First-principles data

Within PBEsol, the (11-20) surface of RuTlF6 (R-3m) (11.6 Å film) is found to have an EA of 7.0 eV.

Within TASK, the (100) surface of MgH2OCl2 (Pnma) (8.8 Å film) is found to have an EA of 0.4 eV.

The (100) surface of avogadrite (KBF4) (Pnma) (4.3 Å film) was studied in r2SCAN, where its EA equals 0.7 eV.

Within HSE06, a (010) slab of CdZnS₂ (Cm) (5.9 Å film) is found to have an EA of 3.5 eV.

Within optB86b-vdW, a (010) slab of La₂SnO₅ (Pbam) (9.7 Å film) is found to have an EA of 2.3 eV.

A (110) slab of NaCaP (F-43m) (14.2 Å film) was studied in HSE06, where its EA equals 2.3 eV.

A (100) slab of Li₄CuNBr₂ (Immm) (3.6 Å film) was studied in HISS+SOC, where its EA equals 2.2 eV.

A (001) slab of K₂SbBr₅ (C2) (15.7 Å film) was studied in r2SCAN, where its EA equals 3.8 eV.

A (010) slab of In₃AsS₃ (Cm) (10.1 Å film) was studied in r2SCAN+rVV10, where its EA equals 4.4 eV.

The (100) surface of Cu2SiS3 (Cmc21) (16.2 Å film) was studied in HSE06, where its EA equals 3.2 eV.

Within HSE06, a (11-20) slab of YAgS₂ (P3m1) (4.0 Å film) is found to have an EA of 3.0 eV.

Within WC, a (11-20) slab of Mg₂PbS₃ (P-3m1) (7.6 Å film) is found to have an EA of 3.4 eV.

Within HSE06, a (11-20) slab of Ba₂CdZnO₂S₂ (P3m1) (6.1 Å film) is found to have an EA of 1.9 eV.

Within TASK, a (100) slab of CdHgS₂ (Pna2₁) (3.6 Å film) is found to have an EA of 3.3 eV.

The (010) surface of InGa3P2As2 (Cm) (8.0 Å film) was studied in HSE06@PBE, where its EA equals 3.7 eV.

A sheet of SbBO3 (P-1) (2 layers) was studied in rVV10, where its EA equals 2.9 eV.